DFT results

LiIBr2 (R-3m) | SevenNet-l3i5 (machine-learned potential) | minimum optical phonon frequency ω_min at the Γ point (imaginary modes negative) 49.65 cm-1
Li2SiSe3 (Imm2), on the lattice of Li2GeSe3 | HSE06 | minimum optical phonon frequency ω_min at the Γ point (imaginary modes negative) 62.64 cm-1
trigonal CdHgSSe (P3m1) | PBEsol | minimum optical phonon frequency ω_min at the Γ point (imaginary modes negative) 18.02 cm-1
Ag2HgGeS3Se (Cm) | r2SCAN | minimum optical phonon frequency ω_min at the Γ point (imaginary modes negative) 18.70 cm-1
orthorhombic MgZn2SeTe2 (Imm2), sheared by +6.75% between the [100] and [010] axes | PBEsol | minimum optical phonon frequency ω_min at the Γ point (imaginary modes negative) 53.31 cm-1 | average electronic part of the relative permittivity 7.357 | directionally averaged long-wavelength refractive index 2.712
orthorhombic TaNi2Cu (Pmmm), with the lattice vectors of TaPt2Cu | PBEsol | minimum optical phonon frequency ω_min at the Γ point (imaginary modes negative) 65.01 cm-1
hexagonal MgScCu2 (P6_3/mmc) | PBEsol | minimum optical phonon frequency ω_min at the Γ point (imaginary modes negative) 99.08 cm-1 | phonon contribution to the basal-plane electrical resistivity at 300 K 22.34 micro-ohm cm | c-axis electron-phonon resistivity at 300 K 16.14 micro-ohm cm | λ 0.358 | electron mean free path λ (300 K) 6.000 nm
CdZn6S7 (R3m) | PET-OMat-S (machine-learned potential) | minimum optical phonon frequency ω_min at the Γ point (imaginary modes negative) 32.62 cm-1
monoclinic Ta2Li (P2_1/m), with the lattice vectors of Ta2Cu | PBEsol | minimum optical phonon frequency ω_min at the Γ point (imaginary modes negative) 58.67 cm-1
monoclinic mercury(II) molybdate (C2/c), [100] axis strained by +2.4%, remaining dimensions unchanged | r2SCAN | minimum optical phonon frequency ω_min at the Γ point (imaginary modes negative) 61.16 cm-1 | average electronic part of the relative permittivity 4.987 | directionally averaged long-wavelength refractive index 2.233
tetragonal TiCu4 (I4/m) | LDA | minimum optical phonon frequency ω_min at the Γ point (imaginary modes negative) 172.7 cm-1
trigonal Fe3Al2Ge (P-3m1) | PET-OMat-S (machine-learned potential) | minimum optical phonon frequency ω_min at the Γ point (imaginary modes negative) 169.6 cm-1
calcium oxide, +2% biaxial strain in (110), no Poisson relaxation | PBEsol | minimum optical phonon frequency ω_min at the Γ point (imaginary modes negative) 229.3 cm-1
WPt5 (P-62m) | EAM (force field) | minimum optical phonon frequency ω_min at the Γ point (imaginary modes negative) 51.76 cm-1
trigonal InAl3Sb4 (P3m1), (11-20) biaxial strain, ε = +2% | PBE0 | minimum optical phonon frequency ω_min at the Γ point (imaginary modes negative) 37.04 cm-1
trigonal Cs2PbF6 (P-3m1), pressure: 6 GPa | PBEsol | minimum optical phonon frequency ω_min at the Γ point (imaginary modes negative) 83.71 cm-1 | average electronic part of the relative permittivity 2.779 | directionally averaged long-wavelength refractive index 1.667 | optical birefringence (extraordinary minus ordinary) -0.023